{"formula": "amorphous LaAlO3", "case": "one Kr atom, at one cell's bottleneck, in a ring of 2 Al, 2 La and 4 O atoms, centred 2.11 Å from the nearest atom of the undisturbed glass, closest contact Kr to O 2.54 Å", "xc": "rev-vdW-DF2 on r²SCAN+rVV10 geometries", "remark": "not checked against measurements; a learned potential made the glass; bonds of the glass change; a lower path may be missing", "overall permeation barrier along the optimal minimum-energy path (MEP) through the glass, referenced to the isolated gas species [eV]": 4.49}
{"formula": "amorphous Y2Si2O7", "case": "one Kr atom", "xc": "r²SCAN+rVV10", "remark": "not checked against measurements; a learned potential made the glass; in some cells a lower path may be missing, or counted from a lower form of the glass", "5-cell median of the bottleneck energy on the easiest permeation path through the glass, relative to the permeant in vacuum [eV]": 4.51, "ZPE-corrected permeation barrier (highest point on the lowest-barrier path through the glass, relative to the free gas, median of 5 cells) [eV]": 4.53, "migration barrier from the lowest-energy site to the highest saddle point on the most favorable path through the glass, median across 5 simulation cells [eV]": 3.58, "ZPE-corrected diffusion barrier (highest point on the lowest-barrier path through the glass, relative to the most stable site, median of 5 cells) [eV]": 3.58}